DFT results

SOGGA run on (001) Pd8Pt2Rh surface [No. 12], 5.9 Å film (remark: doubtful: it includes the strain energy of another functional's geometry) finished: γ_surf = 2.35 J/m^2
r²SCAN run on (11-20) 3R-CaGe2 surface, 5.9 Å film finished: γ_surf = 0.96 J/m^2